Computed values

brannerite-type MgV₂O₆, element: V
functional: r²SCAN+U
V EFG V_zz: 5.64 10²¹ V/m²
EFG asymmetry parameter η at V: 0.38
⁵¹V quadrupolar coupling constant: 7.09 MHz
highest nuclear quadrupole resonance frequency of ⁵¹V: 1.50 MHz